Calculated properties

rev-vdW-DF2 gives Mo(C6H6)2 adsorbed on bare θ-TaN(0001), ending in Ta (coverage 1.12 per nm², intact) (remark: partly dissociated, with a bond stretched by over 18%; the surface is metastable, as it has a lower form) a d_min(Mo_ads-Ta_surf) of 2.88 angstrom.